monoclinic ordered GeS0.125Se0.375Te0.5 (#6), P substitutional on Te (site 4 of 4), 1 out of 8 by hybrid DFT (HSE06) → calculated maximum bandgap in the neighbourhood of the Fermi energy 0.569 eV, calculated energy gap between occupied and unoccupied states 0.000 eV